{"formula": "K4PbO4", "sg": "P-1", "xc": "DFT (r2SCAN)", "C11 [GPa]": 63.0, "C12 [GPa]": 26.0, "C13 [GPa]": 25.6, "C22 [GPa]": 56.9, "C23 [GPa]": 28.5, "C33 [GPa]": 49.2}
{"formula": "LaCuMgSe3", "sg": "P21/m", "xc": "DFT (r2SCAN)", "C11 [GPa]": 77.7, "C12 [GPa]": 34.2, "C13 [GPa]": 44.2, "C22 [GPa]": 130, "C23 [GPa]": 38.2, "C33 [GPa]": 100}
{"formula": "Mg4Ag5Sn", "sg": "P4/mmm", "xc": "DFT (r2SCAN)", "C11 [GPa]": 83.9, "C12 [GPa]": 68.0, "C13 [GPa]": 61.5, "C33 [GPa]": 93.4, "C44 [GPa]": 44.9, "C66 [GPa]": 44.6}
{"formula": "PdAg2S", "sg": "Cmcm", "xc": "DFT (r2SCAN)", "C11 [GPa]": 142, "C12 [GPa]": 94.3, "C13 [GPa]": 62.9, "C22 [GPa]": 128, "C23 [GPa]": 73.7, "C33 [GPa]": 82.2}
{"formula": "C12H16FeN2O8", "sg": "C2/m", "xc": "r2SCAN+rVV10", "C11 [GPa]": 25.3, "C12 [GPa]": 9.4, "C13 [GPa]": 20.3, "C22 [GPa]": 26.7, "C23 [GPa]": 17.7, "C33 [GPa]": 61.7}
{"formula": "C16H16O3", "sg": "P-1", "xc": "r2SCAN+rVV10", "C45 [GPa]": 1.8, "C46 [GPa]": 1.1, "C56 [GPa]": -0.3}
{"formula": "Ag2MgGeS4", "sg": "Pmn21", "xc": "DFT (r2SCAN)", "C44 [GPa]": 13.9, "C55 [GPa]": 15.0, "C66 [GPa]": 13.4}
{"formula": "Er(OH)2Cl", "sg": "P21/m", "xc": "r2SCAN+rVV10", "C46 [GPa]": 5.6}